First-principles data

compound & case & functional & remark & result \\
\hline
fluorinated monoclinic HfO2(001), with 7.6 bridging F per nm², then modified (added HF: 5.7 per nm²) & recoil ejection of H2O from the surface, kick along the outward normal to the group H2O as a whole, which has 1 O-Hf bond to the surface and whose O lies 0.31 Å below the highest atom, 1.06 nm² cell at 0 K & r2SCAN & not checked against measurements & frozen-atom removal energy (to take neutral H2O far away with every atom frozen) 1.76 eV \\
pristine Si(100) in the p(2×2) buckled-dimer reconstruction after an uptake of 13.5 Br atoms nm⁻² & recoil ejection of Br from the surface, kick along the outward normal to the Br atom, which has 1 Br-Si bond to the surface and is outermost, 1.18 nm² cell at 0 K & r2SCAN+rVV10 on r2SCAN geometries & the same calculation in r2SCAN missed its lab check on differences between elements' cohesive energies & frozen-atom removal energy (to take neutral Br far away with every atom frozen) 3.72 eV \\